Q: What does rev-vdW-DF2 give for CH₂CH₂OH adsorbed on the Rh(111) surface with 1.9 preadsorbed acetylacetonate ligands per nm² (1.57 nm² cell, acac: acetylacetonate)?
A: The q_ads (Bader) is -0.07 e, the ΔΦ_ads is -0.16 eV and the highest adsorbate normal-mode frequency (harmonic approximation) is 2971 1/cm.

Task: estimate the rev-vdW-DF2 result for CH3 adsorbed on Ru(0001) precovered with 3.1 Me-amd per nm² (1.59 nm² cell, Me-amd: N,N'-dimethylacetamidinate).
Answer: q_ads (Bader) -0.34 e, ΔΦ_ads 0.12 eV and highest adsorbate normal-mode frequency (harmonic approximation) 2871 1/cm